{"formula": "SiGe (F-43m) with V on 3.12% of the Ge sites (7.3×10²⁰ cm⁻³)", "case": "ordered alloy, periodic array of neutral dopants, at the undoped r2SCAN lattice, no spin-orbit coupling", "xc": "LAK on r²SCAN geometries", "remark": "not checked against measurements", "Fermi level depth below the valence band maximum (undoped host, rigid-band approximation, same hole concentration) [eV]": 0.289, "rigid-band DOS at E_F of the host at the same p-type carrier concentration [per eV per cm³]": 4.1e+21}